Calculated properties

| Crystal | Space group | Method | Lowest optical phonon at the zone centre (negative if imaginary) [cm⁻¹] | Mean electronic relative permittivity | Long-wavelength refractive index (mean over directions) |
|---|---|---|---|---|---|
| Ac1 Lu1 Na2 S4 | P2/m | DFT (PBEsol) | 52.45 | 5.287 | 2.299 |